Calculations on Hf<sub>2</sub>TiTe<sub>6</sub> (hafnium titanium telluride) (C2/m) ((100) biaxial strain, ε = +2%) with r2SCAN+D3(BJ) yield a longest distance from Ti to its first shell of neighbours of 2.809 Å and a strain normal to the (100) plane of -2.225 %.
With DFT-r2SCAN, we obtain for TiNbRu<sub>2</sub>Co<sub>2</sub> intermetallic (Imm2) ((010) biaxial strain, ε = +1.5%) a longest distance from Ti to its first shell of neighbours of 3.009 Å and a strain normal to the (010) plane of -1.310 %.
Calculations on TiMo3Se6Te2 (Imm2) (at 2 GPa) with r2SCAN+D3(BJ) yield a longest distance from Ti to its first shell of neighbours of 2.574 Å and a change in volume of -4.324 %.
With DFT-r2SCAN, we obtain for HfTi<sub>2</sub>N<sub>3</sub> (hafnium titanium nitride) (C2/m) ((010) biaxial strain, ε = +1%) a longest distance from Ti to its first shell of neighbours of 2.314 Å and a strain normal to the (010) plane of -0.432 %.
With DFT-r2SCAN, we obtain for TiNi3 (Pmmn) (at 15 GPa) a longest distance from Ti to its first shell of neighbours of 2.528 Å and a change in volume of -6.094 %.
Calculations on Ti<sub>2</sub>NbSb (titanium niobium antimonide) (Ama2) ((001) biaxial strain, ε = -1.5%) with DFT-r2SCAN yield a longest distance from Ti to its first shell of neighbours of 3.393 Å and a strain normal to the (001) plane of 1.860 %.
With DFT-r2SCAN, we obtain for WTi<sub>2</sub>IrO<sub>8</sub> (tungsten titanium iridium oxide) (Cmm2) (uniaxial [001] strain of +0.75%) a longest distance from Ti to its first shell of neighbours of 2.057 Å and a mean transverse strain of -0.261 %.
Calculations on TiVN<sub>2</sub> (titanium vanadium nitride) (C2/m) (uniaxial [001] strain of +1.5%) with DFT-r2SCAN yield a longest distance from Ti to its first shell of neighbours of 2.169 Å and a mean transverse strain of -0.359 %.
Calculations on HfTi2Se6 (C2/m) (-2.4% biaxial strain in the (001) plane) with DFT-r2SCAN yield a longest distance from Ti to its first shell of neighbours of 2.586 Å and a strain normal to the (001) plane of 3.167 %.
With DFT-r2SCAN, we obtain for orthorhombic TiPd martensite (uniaxial [100] strain of -3.6%) a longest distance from Ti to its first shell of neighbours of 2.979 Å and a mean transverse strain of 1.390 %.
With DFT-r2SCAN, we obtain for Ti3Sn (Cmcm) a longest distance from Ti to its first shell of neighbours of 3.055 Å.
With DFT-r2SCAN, we obtain for Ti<sub>3</sub>VN<sub>4</sub> (titanium vanadium nitride) (Cmmm) a longest distance from Ti to its first shell of neighbours of 2.107 Å.
With DFT-r2SCAN, we obtain for HfTiCSi (Pm) (+1% biaxial strain in the (100) plane) a longest distance from Ti to its first shell of neighbours of 2.409 Å and a strain normal to the (100) plane of -0.504 %.
Calculations on perovskite CdTiO<sub>3</sub> (Pnma) (uniaxial [001] strain of -1.6%) with DFT-r2SCAN yield a longest distance from Ti to its first shell of neighbours of 1.981 Å and a mean transverse strain of 0.494 %.
With DFT-r2SCAN, we obtain for Ti4CoNi3Si4 (Pm) (-3% uniaxial strain along [010]) a longest distance from Ti to its first shell of neighbours of 2.939 Å and a mean transverse strain of 1.006 %.
Calculations on Ti<sub>2</sub>Cu<sub>3</sub>Ag<sub>3</sub> intermetallic (Pmm2) ((001) biaxial strain, ε = +2.4%) with DFT-r2SCAN yield a longest distance from Ti to its first shell of neighbours of 2.920 Å and a strain normal to the (001) plane of -2.046 %.
With DFT-r2SCAN, we obtain for Ti<sub>5</sub>Pt intermetallic (Cmmm) (uniaxial [010] strain of +1%) a longest distance from Ti to its first shell of neighbours of 3.387 Å and a mean transverse strain of -0.307 %.
With DFT-r2SCAN, we obtain for TiPd<sub>2</sub>Ag<sub>4</sub> intermetallic (C2/m) (pressurized to 20 GPa) a longest distance from Ti to its first shell of neighbours of 2.813 Å and a change in volume of -10.79 %.
Calculations on HfWTi2Si4 (Pmm2) (at 3 GPa) with DFT-r2SCAN yield a longest distance from Ti to its first shell of neighbours of 3.042 Å and a change in volume of -1.899 %.
Calculations on Ti<sub>2</sub>BN (Cmcm) with DFT-r2SCAN yield a longest distance from Ti to its first shell of neighbours of 2.177 Å.
Calculations on Al<sub>2</sub>TiO<sub>5</sub> (aluminum titanium oxide) (Pnnm) ((010) biaxial strain, ε = +1%) with DFT-HSE06 yield a longest distance from Ti to its first shell of neighbours of 1.820 Å and a strain normal to the (010) plane of -0.793 %.
With DFT-HSE06, we obtain for Ca<sub>2</sub>Ti<sub>2</sub>SnO<sub>8</sub> (calcium titanium tin oxide) (C2/m) (uniaxial [001] strain of +1.5%) a longest distance from Ti to its first shell of neighbours of 2.113 Å and a mean transverse strain of -0.490 %.
Calculations on Ti2CuAl (Pmmm) (at 8 GPa) with DFT-r2SCAN yield a longest distance from Ti to its first shell of neighbours of 2.811 Å and a change in volume of -5.446 %.
Calculations on Ti2Sn3S5Se5 (Cm) (+1.5% biaxial strain in the (001) plane) with r2SCAN+D3(BJ) yield a longest distance from Ti to its first shell of neighbours of 2.737 Å and a strain normal to the (001) plane of -1.190 %.